Simulation summary

[HSE06] cubic boron nitride, V_N–C_N, charge +1, spin 1/2, about Cs symmetry, nucleus: B with 4 N at 1.55 to 1.60 Å, 2.41 Å from the atom with the most spin (remark: in a test radical the isotropic part was over 25% off the all-electron value): principal ¹¹B hyperfine value (smallest in size) = 4.53 MHz, principal ¹¹B hyperfine value (middle in size) = 4.75 MHz, principal ¹¹B hyperfine value (largest in size) = 7.34 MHz, core-polarization part of the isotropic ¹¹B hyperfine coupling = -0.53 MHz